Computed values

compound & symmetry & theory & result \\
\hline
NiCo$_{3}$S$_{4}$ & R$\bar{3}$m, #166 & r2SCAN+rVV10 & density 5.25 g/cc; decomposition energy ΔE$_{d}$ (compound minus competing phases) 98 meV per atom; cohesive energy of the solid 4.43 eV atom⁻¹; total DOS at the Fermi energy 0.25 per eV per atom \\
La4SbO4I & Cmmm & r2SCAN+D4 & density 6.39 g/cc; decomposition energy ΔE$_{d}$ (compound minus competing phases) -50 meV per atom \\
Mn$_{3}$FeBe$_{2}$B$_{4}$ & Amm2, #38 & r2SCAN & density 6.10 g/cc; decomposition energy ΔE$_{d}$ (compound minus competing phases) 17 meV per atom; cohesive energy of the solid 5.03 eV atom⁻¹; total DOS at the Fermi energy 0.20 per eV per atom \\
Ru2WO7 & P21 & r2SCAN+rVV10 & density 7.55 g/cc; decomposition energy ΔE$_{d}$ (compound minus competing phases) 30 meV per atom; cohesive energy of the solid 5.82 eV atom⁻¹; total DOS at the Fermi energy 0.25 per eV per atom \\
YFe$_{2}$AlC & Cmcm, #63 & r2SCAN & density 5.54 g/cc; decomposition energy ΔE$_{d}$ (compound minus competing phases) 97 meV per atom; cohesive energy of the solid 5.18 eV atom⁻¹; total DOS at the Fermi energy 0.34 per eV per atom \\
VNi$_{6}$Al & P4/mmm, #123 & r2SCAN & density 8.21 g/cc; decomposition energy ΔE$_{d}$ (compound minus competing phases) -10 meV per atom; cohesive energy of the solid 4.87 eV atom⁻¹; total DOS at the Fermi energy 0.15 per eV per atom \\
Nb$_{7}$Ge & F4$_{1}$32, #210 & r2SCAN & density 8.50 g/cc; decomposition energy ΔE$_{d}$ (compound minus competing phases) -11 meV per atom; cohesive energy of the solid 6.32 eV atom⁻¹; total DOS at the Fermi energy 0.88 per eV per atom \\
Ag$_{2}$ScSbO$_{5}$ & C2, #5 & r2SCAN+rVV10 & density 5.73 g/cc; decomposition energy ΔE$_{d}$ (compound minus competing phases) 89 meV per atom; cohesive energy of the solid 4.78 eV atom⁻¹ \\
CaIn$_{3}$Ge$_{4}$ & I$\bar{4}$m2, #119 & r2SCAN & density 5.12 g/cc; decomposition energy ΔE$_{d}$ (compound minus competing phases) 165 meV per atom; cohesive energy of the solid 3.16 eV atom⁻¹; total DOS at the Fermi energy 0.43 per eV per atom \\
Zn3Ge3N4 & P-3m1 & r2SCAN & density 6.01 g/cc; decomposition energy ΔE$_{d}$ (compound minus competing phases) 378 meV per atom; cohesive energy of the solid 3.41 eV atom⁻¹; total DOS at the Fermi energy 0.18 per eV per atom \\
HfW2O6 & Pbcn & r2SCAN & density 10.31 g/cc; decomposition energy ΔE$_{d}$ (compound minus competing phases) 43 meV per atom; cohesive energy of the solid 7.00 eV atom⁻¹; total DOS at the Fermi energy 0.11 per eV per atom \\
NbO(PO$_{4}$) & P4/n, #85 & r2SCAN & density 4.01 g/cc; decomposition energy ΔE$_{d}$ (compound minus competing phases) -36 meV per atom; cohesive energy of the solid 6.10 eV atom⁻¹ \\
Ca$_{2}$Fe$_{3}$RuSi$_{4}$ & P1, #1 & r2SCAN & density 4.74 g/cc; decomposition energy ΔE$_{d}$ (compound minus competing phases) 30 meV per atom; cohesive energy of the solid 4.77 eV atom⁻¹; total DOS at the Fermi energy 0.38 per eV per atom \\
ScIr$_{5}$SnB$_{3}$ & Pmc2$_{1}$, #26 & r2SCAN & density 14.35 g/cc; decomposition energy ΔE$_{d}$ (compound minus competing phases) 121 meV per atom; cohesive energy of the solid 6.59 eV atom⁻¹; total DOS at the Fermi energy 0.22 per eV per atom \\
Sb2TeSe2 & R-3m & vdW-DF-cx & density 6.23 g/cc; decomposition energy ΔE$_{d}$ (compound minus competing phases) 35 meV per atom \\
Ni$_{3}$BiN & Cmcm, #63 & r2SCAN+rVV10 & density 8.94 g/cc; decomposition energy ΔE$_{d}$ (compound minus competing phases) 17 meV per atom; cohesive energy of the solid 4.41 eV atom⁻¹; total DOS at the Fermi energy 0.68 per eV per atom \\